{"formula": "Ru(0001), with a quarter layer of O in hcp hollows (2×2)", "case": "C atom (bonded to 2 H, N and C; C-N 1.41 Å, C-C 1.51 Å) of intact adsorbed NEt3, coverage 0.99 per nm²", "xc": "r2SCAN on r2SCAN+rVV10 geometries", "Bader charge of C (ground state) [e]": 0.44, "Bader charge of C (with the core hole, counting its charge) [e]": -0.71, "adsorbate's gain of Bader electrons with the core hole (which overstates the charge transfer)": 0.51}
{"formula": "dehydrated amorphous SiO2 surface exposing strained silicon atoms and bearing 1.4 free OH groups per square nanometer", "case": "C atom (in C5H7O2; bonded to 3 H and C; C-C 1.49 Å) of reacted acetylacetone (enol) (split into C5H7O2 (on Si) and H (on O)), surface concentration Γ = 0.69 nm⁻²", "xc": "r2SCAN on r2SCAN+rVV10 geometries", "remark": "one small patch, and a learned potential made the glass; the surface is metastable, as it has a lower form; other products may be lower", "Bader charge of C (ground state) [e]": 0.04, "Bader charge of C (with the core hole, counting its charge) [e]": -1.14, "adsorbate's gain of Bader electrons with the core hole (which overstates the charge transfer)": 0.09}